First-principles data

With HSE06 on r2SCAN geometries, we obtain for a Zn atom (bonded to 3 O at 1.86 to 2.01 Å) in amorphous InGaZnO4 of low density (5.24 g/cm³) (defect-free, quenched sample 1) (remark: such values missed their lab check; a learned potential made the glass) a ⁶⁷Zn quadrupolar coupling constant C_Q of 47.4 MHz.